Computed values

[DFT-r2SCAN] CuAl–diamond(110) interface: specific interfacial energy = 3.80 J/m^2
[DFT-r2SCAN] Li on GaAs(001): specific interfacial energy = -2.30 J/m^2
[DFT-r2SCAN] VGe₂–β-Ga₂O₃(001) interface: specific interfacial energy = 0.85 J/m^2
[DFT-r2SCAN] ZrSi–GaP(100) interface: specific interfacial energy = 0.84 J/m^2
[DFT-r2SCAN] TiRh₃–SiGe(100) interface: specific interfacial energy = -0.49 J/m^2
[DFT-r2SCAN] TiCu2Al on BAs(110): specific interfacial energy = 1.23 J/m^2
[DFT-r2SCAN] NbAl3 on AlN(0001): specific interfacial energy = 1.94 J/m^2
[DFT-r2SCAN] Hf on GaP(001): specific interfacial energy = -1.46 J/m^2